First-principles data

compound; space group; system; functional; remark; surface energy σ [J/m^2]
Sc3PtGa2Al3(10-10) surface; P-62m; d_slab = 11.5 Å; DFT (r2SCAN); -; 1.75
FePt4Ni3(100) surface; I4/mmm; d_slab = 3.8 Å; PET-OMat-S (machine-learned potential); -; 2.11
AuCoS2(10-10) surface; R-3m; d_slab = 5.7 Å; LDA+U; doubtful: it includes the strain energy of another functional's geometry; 1.25
BaSrSi(110) surface; F-43m; d_slab = 10.9 Å; r2SCAN+SOC; doubtful: it includes the strain energy of another functional's geometry; 0.54
Ti6GeSi2(10-10) surface; P-62m; d_slab = 17.8 Å; hybrid DFT (HSE06); doubtful: it includes the strain energy of another functional's geometry; 2.58
ZrNiCuAl(110) surface; F-43m; d_slab = 6.5 Å; hybrid DFT (HSE06); doubtful: it includes the strain energy of another functional's geometry; 1.88
CsLiMgS2; I-4m2; (100) surface, 4.2 Å film; DFT (r2SCAN); -; 0.46
CoPdSb2(10-10) surface; P-3m1; d_slab = 10.3 Å; DFT (r2SCAN); -; 0.89
Cu2HgGeS3Se; Cm; (010) surface, 7.8 Å film; DFT-PBEsol; -; 0.50
Mg2Y3Au3Zn(010) surface; Amm2; d_slab = 6.5 Å; hybrid DFT (HSE06); doubtful: it includes the strain energy of another functional's geometry; 1.31
Ni2Si; P-62m; (10-10) surface, 5.5 Å film; r2SCAN+rVV10; doubtful: it includes the strain energy of another functional's geometry; 2.57
RbK2Bi(11-20) surface; P-6m2; d_slab = 15.4 Å; DFT (r2SCAN); -; 0.27
Ni5Si(10-10) surface; P-62m; d_slab = 3.7 Å; r2SCAN+rVV10; doubtful: it includes the strain energy of another functional's geometry; 2.70
Hf6MoAl(100) surface; I4/mmm; d_slab = 9.0 Å; DFT-PBEsol; -; 1.88
AgZnInTe3(010) surface; Cm; d_slab = 6.7 Å; LDA+U; doubtful: it includes the strain energy of another functional's geometry; 0.39
K2TlBr3(010) surface; Immm; d_slab = 9.8 Å; SCAN+rVV10; doubtful: it includes the strain energy of another functional's geometry; 0.17